Simulation summary

Task: estimate the DFT (r2SCAN) result for GdPd4 [I4/m] (remark: the crystal is unstable).
Answer: reaction energy for loss of gadolinium as a solid 2.61 eV per atom

Task: estimate the DFT (r2SCAN) result for GdPdBi [F-43m].
Answer: reaction energy for loss of gadolinium as a solid 2.46 eV per atom

Q: What does DFT (r2SCAN) give for GdPd2Pb [Fm-3m, no. 225] (remark: the crystal is unstable)?
A: The reaction energy for loss of gadolinium as a solid is 1.47 eV per atom.

Task: estimate the DFT (r2SCAN) result for GdPd2Au [P4/mmm, no. 123].
Answer: reaction energy for loss of gadolinium as a solid 2.83 eV per atom